First-principles data

We ran r2SCAN on N-on-O substitution near the SiO2/polar GaN interfaces (a-SiO2/GaN(000-1) N-face, interface 2, 6.0 Å into the a-SiO2, site bonded to 2 Si) (remark: one site in one model; a metastable level in HSE06; includes a wider rearrangement of the stack; not converged with the cell's size; the same calculation in HSE06 missed its lab check) and found that its trap energy ET − EV for the +2/+1 transition, with respect to the GaN valence band is 1.26 eV.
We ran r2SCAN on a V_N–2H complex near the interface of Si3N4 on the polar GaN faces (d = 1.4 Å into GaN, interface 1: Ga-polar GaN(0001)/Si3N4) (remark: one site in one model; one charge is only metastable; its depth differs with its charge; the same calculation in HSE06 missed its lab check) and found that its trap energy ET − EV for the +1/0 transition, with respect to the GaN valence band is 2.89 eV, its trap energy ET − EV for the +1/-1 transition, with respect to the GaN valence band is 2.83 eV and its trap energy ET − EV for the 0/-1 transition, with respect to the GaN valence band is 2.77 eV.